First-principles data

SiClCH2CHCH2* → CH2CHCH2* + SiCl* on Si-terminated CoSi2(111) by harmonic transition-state theory on optB88-vdW//rev-vdW-DF2 (remark: the same calculation in rev-vdW-DF2 missed its lab check on barriers) → base-10 logarithm of the forward reaction rate constant in s⁻¹ at 200 °C 2.5, base-10 logarithm of the forward reaction rate constant in s⁻¹ at 300 °C 4.5, base-10 logarithm of the forward reaction rate constant in s⁻¹ at 400 °C 6.0, log10 of the site-normalized backward rate constant in s⁻¹ at unit coverages, 300 °C 6.3
*CH2CHO + *O → *CH2CO + *OH on Ir(111) by harmonic transition-state theory on rev-vdW-DF2 (remark: this method missed its lab check on barriers; a lower path, on which other bonds change too, may exist) → log10 of the forward rate constant in s⁻¹ at 200 °C, per site at unit coverages -0.4, log10 of the forward rate constant in s⁻¹ at 300 °C, per site at unit coverages 1.9, log10 of the forward rate constant in s⁻¹ at 400 °C, per site at unit coverages 3.6, log10 of the site-normalized backward rate constant in s⁻¹ at unit coverages, 300 °C 1.1
the reaction CO* → C* + O* on Si-terminated Mo3Si(110) by harmonic transition-state theory on RPBE//rev-vdW-DF2 (remark: a much lower path may exist) → base-10 logarithm of the forward reaction rate constant in s⁻¹ at 200 °C -12.1, base-10 logarithm of the forward reaction rate constant in s⁻¹ at 300 °C -7.9, base-10 logarithm of the forward reaction rate constant in s⁻¹ at 400 °C -5.0, log10 of the site-normalized backward rate constant in s⁻¹ at unit coverages, 300 °C 2.1, log10 of the probability of reaction per surface impingement from the gas at 300 °C -12.9
reaction cyclo[CH2CH2CH2CH2CHCH]* → cyclo[CH2CH2CH2CHCHCH]* + H* on Al-terminated RuAl(100) by harmonic transition-state theory on RPBE//rev-vdW-DF2 → base-10 logarithm of the forward reaction rate constant in s⁻¹ at 200 °C 5.2, base-10 logarithm of the forward reaction rate constant in s⁻¹ at 300 °C 6.6, base-10 logarithm of the forward reaction rate constant in s⁻¹ at 400 °C 7.6, log10 of the site-normalized backward rate constant in s⁻¹ at unit coverages, 300 °C 5.0, log10 of the probability of reaction per surface impingement from the gas at 300 °C -11.5
H-transfer step from adsorbed CH3C(CH2)OH to the Ni(111) surface, CH3C(CH2)OH* → CH3C(CH)OH* + H* by harmonic transition-state theory on RPBE//rev-vdW-DF2 → base-10 logarithm of the forward reaction rate constant in s⁻¹ at 200 °C 6.7, base-10 logarithm of the forward reaction rate constant in s⁻¹ at 300 °C 7.8, base-10 logarithm of the forward reaction rate constant in s⁻¹ at 400 °C 8.6, log10 of the site-normalized backward rate constant in s⁻¹ at unit coverages, 300 °C 4.9, log10 of the probability of reaction per surface impingement from the gas at 300 °C -10.3
elementary step Al(C2H5)3* + TiBr4* → Al(C2H5)3Br* + TiBr3* on the Al-terminated (110) surface of γ-TiAl by harmonic transition-state theory on r2SCAN+rVV10//rev-vdW-DF2 (remark: the same calculation in rev-vdW-DF2 missed its lab check on barriers; the saddle is only one stage's, and another may be higher; DFT didn't follow the whole path; the slab's lower magnetic state isn't used) → log10 of the forward rate constant in s⁻¹ at 200 °C, per site at unit coverages 5.3, log10 of the forward rate constant in s⁻¹ at 300 °C, per site at unit coverages 6.8, log10 of the forward rate constant in s⁻¹ at 400 °C, per site at unit coverages 7.9
Rh–F bond scission in RhF* to give Rh* and F* on N-modified Rh(111) (6.0 N adatoms per nm²), slab cell with a surface area of 1.01 nm² by harmonic transition-state theory on optB88-vdW//rev-vdW-DF2 (remark: the same calculation in rev-vdW-DF2 missed its lab check on clean surfaces' barriers; the layer has a lower arrangement that the search missed) → base-10 logarithm of the forward reaction rate constant in s⁻¹ at 200 °C 4.3, base-10 logarithm of the forward reaction rate constant in s⁻¹ at 300 °C 5.7, base-10 logarithm of the forward reaction rate constant in s⁻¹ at 400 °C 6.7, log10 of the site-normalized backward rate constant in s⁻¹ at unit coverages, 300 °C 9.2
the reaction CHC(O)CHCO* → CC(O)CHCO* + H* on Ru(10-11) by harmonic transition-state theory on RPBE//rev-vdW-DF2 → base-10 logarithm of the forward reaction rate constant in s⁻¹ at 200 °C 8.3, base-10 logarithm of the forward reaction rate constant in s⁻¹ at 300 °C 9.2, base-10 logarithm of the forward reaction rate constant in s⁻¹ at 400 °C 9.9, log10 of the site-normalized backward rate constant in s⁻¹ at unit coverages, 300 °C 5.7
the reaction SiCl2I2* → SiCl2I* + I* on Si-terminated TaSi2(10-12) by harmonic transition-state theory on r2SCAN+rVV10//rev-vdW-DF2 (remark: the same calculation in rev-vdW-DF2 missed its lab check on barriers) → base-10 logarithm of the forward reaction rate constant in s⁻¹ at 200 °C 10.3, base-10 logarithm of the forward reaction rate constant in s⁻¹ at 300 °C 10.7, base-10 logarithm of the forward reaction rate constant in s⁻¹ at 400 °C 11.0, log10 of the probability of reaction per surface impingement from the gas at 300 °C -1.9
reaction Ti(CH3)Cp2* → Ti(CH3)(Cp)* + (Cp)* on Si-terminated C54-TiSi2(111) by harmonic transition-state theory on rev-vdW-DF2 (remark: this method missed its lab check on barriers; a much lower path may exist; DFT didn't follow the whole path) → base-10 logarithm of the forward reaction rate constant in s⁻¹ at 200 °C -1.4, base-10 logarithm of the forward reaction rate constant in s⁻¹ at 300 °C 1.1, base-10 logarithm of the forward reaction rate constant in s⁻¹ at 400 °C 2.9
detachment of (CH3)3CN from the Mo adatom of Mo((CH3)3CN)* on Mo(321), with (CH3)3CN remaining on the surface by harmonic transition-state theory on optB88-vdW//rev-vdW-DF2 (remark: the same calculation in rev-vdW-DF2 missed its lab check on barriers) → base-10 logarithm of the forward reaction rate constant in s⁻¹ at 200 °C 6.2, base-10 logarithm of the forward reaction rate constant in s⁻¹ at 300 °C 7.3, base-10 logarithm of the forward reaction rate constant in s⁻¹ at 400 °C 8.2, log10 of the site-normalized backward rate constant in s⁻¹ at unit coverages, 300 °C 8.0
reaction Al(CH3CH(CH2)CH3)2(CH3CH(CH3)O)* → Al(CH3CH(CH2)CH3)2* + CH3CH(CH3)O* on Al-terminated Al3Ti(110) by harmonic transition-state theory on r2SCAN+rVV10//rev-vdW-DF2 (remark: the same calculation in rev-vdW-DF2 missed its lab check on barriers) → base-10 logarithm of the forward reaction rate constant in s⁻¹ at 200 °C 5.3, base-10 logarithm of the forward reaction rate constant in s⁻¹ at 300 °C 6.6, base-10 logarithm of the forward reaction rate constant in s⁻¹ at 400 °C 7.4, log10 of the site-normalized backward rate constant in s⁻¹ at unit coverages, 300 °C 7.4, log10 of the probability of reaction per surface impingement from the gas at 300 °C 0.0
decomposition of adsorbed SiH2N(C(CH3)(NCH(CH3)2))(CH(CH3)2) to adsorbed N,N'-diisopropylacetamidinate and adsorbed SiH2 on Co(0001), iPr-amd: N,N'-diisopropylacetamidinate by harmonic transition-state theory on RPBE//rev-vdW-DF2 (remark: the barrier may be far too high, as the path may not begin at the reactant's lowest pose; further bonds break past the saddle) → base-10 logarithm of the forward reaction rate constant in s⁻¹ at 200 °C -5.0, base-10 logarithm of the forward reaction rate constant in s⁻¹ at 300 °C -2.1, base-10 logarithm of the forward reaction rate constant in s⁻¹ at 400 °C 0.0, log10 of the site-normalized backward rate constant in s⁻¹ at unit coverages, 300 °C -2.4
scission of CH3O* into CH3* and O* on the (011) face of IrSi terminated by Si (axes b < a < c) by harmonic transition-state theory on r2SCAN+rVV10//rev-vdW-DF2 (remark: the same calculation in rev-vdW-DF2 missed its lab check on barriers) → base-10 logarithm of the forward reaction rate constant in s⁻¹ at 200 °C -11.7, base-10 logarithm of the forward reaction rate constant in s⁻¹ at 300 °C -7.6, base-10 logarithm of the forward reaction rate constant in s⁻¹ at 400 °C -4.6, log10 of the site-normalized backward rate constant in s⁻¹ at unit coverages, 300 °C -7.3
the reaction Ni(cyclo[CCHCHCHCH])(Cp)* → Ni(Cp)* + cyclo[CCHCHCHCH]* on Ni/Si-terminated NiSi(111) by harmonic transition-state theory on rev-vdW-DF2 (remark: this method missed its lab check on barriers; the saddle has no imaginary mode on a rigid slab) → base-10 logarithm of the forward reaction rate constant in s⁻¹ at 200 °C 11.9, base-10 logarithm of the forward reaction rate constant in s⁻¹ at 300 °C 12.0, base-10 logarithm of the forward reaction rate constant in s⁻¹ at 400 °C 12.1, log10 of the site-normalized backward rate constant in s⁻¹ at unit coverages, 300 °C 7.7
N(CH3)2(ads) → CH3NCH2(ads) + H(ads) on IrAl(110) with mixed Al/Ir termination by harmonic transition-state theory on RPBE//rev-vdW-DF2 → base-10 logarithm of the forward reaction rate constant in s⁻¹ at 200 °C 8.8, base-10 logarithm of the forward reaction rate constant in s⁻¹ at 300 °C 9.5, base-10 logarithm of the forward reaction rate constant in s⁻¹ at 400 °C 10.0, log10 of the site-normalized backward rate constant in s⁻¹ at unit coverages, 300 °C 4.5